WC predicts that a neutral tin-site vacancy (VSn) in Zr5Zn2Sn (Fmmm, #69) (simulation box of 32 atoms) has a DOS within ~0.4 eV of EF of 1.327 states/eV per atom.

PBEsol gives rock-salt InP (Fm-3m) a DOS within ~0.4 eV of EF of 0.483 states/eV per atom.

HISS gives CaY3Ag4 (P4/mmm, #123) a DOS within ~0.4 eV of EF of 0.583 states/eV per atom.

r2SCAN+SOC gives cobalt incorporated on the iridium sublattice (CoIr) in Cu3Au-type NbIr3 (Co doping level: 8.33%) a DOS within ~0.4 eV of EF of 0.421 states/eV per atom.

r²SCAN gives TaNb3C4 (Pm-3m) a DOS within ~0.4 eV of EF of 0.341 states/eV per atom.

PBEsol gives niobium incorporated on the lead sublattice (NbPb) in PbO2 (Pnma, #62) (Nb doping level: 25%) a DOS within ~0.4 eV of EF of 0.185 states/eV per atom.

r²SCAN gives bismuth incorporated on the tin sublattice (BiSn) (site 3 of 7) in Sn7Ge3Si4 (Cm, #8) (substituted fraction x = 1/21) a DOS within ~0.4 eV of EF of 0.203 states/eV per atom.

PBEsol gives lithium incorporated on the nickel sublattice (LiNi) in gamma′-Ni3Al (substituted fraction x = 1/24) a DOS within ~0.4 eV of EF of 0.980 states/eV per atom, a spin polarization near EF of -17.16 %, a total spin magnetic moment of the cell of 3.733 μ_B and a largest single-site spin moment (m_max) of 0.207 μ_B.